Computed values

At the r²SCAN level, monoclinic Zn₅Cu in Cm, no. 8 shows an absorption of a small sphere in water (400 to 700 nm) of 6.8 μm²/μm³ and an absorption of a small sphere in water (700 to 1350 nm) of 4.8 μm²/μm³.
According to r²SCAN, orthorhombic NaAtO₃ in Pnma, no. 62 has a mean Bader basin volume (Na) of 7.8 Å³, a mean Bader basin volume (At) of 17.2 Å³ and a mean Bader basin volume (O) of 15.2 Å³.
According to r2SCAN+U, orthorhombic PuCs₄Br₆ in Cmce, no. 64 has an other spins edge below the valence band top of 4.26 eV and an other spins edge above the conduction band bottom of 0.12 eV.
According to r2SCAN+rVV10 shifted to the HSE06 gap, triclinic C₁₇H₁₃BrN₄O₂ in P-1, no. 2 has an onset of direct absorption at 1 per μm of 3.36 eV, a calculated onset above band gap of 0.01 eV, an onset of direct absorption at 10 per μm of 3.43 eV, a direct absorption at 589 nm of 0.00 per μm and an efficiency of an ideal solar cell 0.5 μm thick by direct absorption of 1.8 %.
At the HSE level, Cs2RbTl2Br7 in I4/mmm shows a calculated band gap with spin-orbit coupling of 0.00 eV.
According to r²SCAN, orthorhombic Au₃CuLa₄ in Pmm2, no. 25 has a states at the Fermi level per eV per atom of its element (La 5d) of 0.84, a states at the Fermi level per eV per atom of its element (La 4f) of 0.098, a states at the Fermi level per eV per atom of its element (Cu 3d) of 0.058 and a states at the Fermi level per eV per atom of its element (Au 5d) of 0.044.
According to r2SCAN+rVV10 shifted to the HSE06 gap, hexagonal magnesium telluride in P6₃/mmc, no. 194 has a refractive index at 589 nm (across c) of 3.06 and a refractive index at 589 nm (along c) of 3.12.
At the r²SCAN level, tetragonal Cu₂DyGdO₂S₂ in P4mm, no. 99 shows a nearest neighbours (Dy–O) of 2.22 Å, a nearest neighbours (Gd–O) of 2.25 Å and a nearest neighbours (Cu–S) of 2.39 Å.
At the HSE level, tetragonal WCrBa₂O₆ in I4/mmm, no. 139 shows a calculated least direct gap of 2.23 eV and a calculated band gap with spin-orbit coupling of 1.69 eV.
According to r²SCAN, monoclinic Zr₅YN₄ in C2/m, no. 12 has a states at the Fermi level of 0.37 per eV per atom.
According to r2SCAN+U+rVV10, orthorhombic MnNa₅I₈ in Cmmm, no. 65 has an electron density of states mass of 4.3 m_e, an effective density of conduction states at 300 K of 2.3e+20 per cm³, a distance to the next conduction band of its spin of 4.25 eV, a distance to the conduction bottom of the other spin of 3.01 eV, a hole mass of 7.5 m_e and a hole density of states mass of 5.9 m_e.
At the r²SCAN level, orthorhombic La₇Li₈Ge₁₀ in Cmmm, no. 65 shows a states at the Fermi level of 0.18 per eV per atom.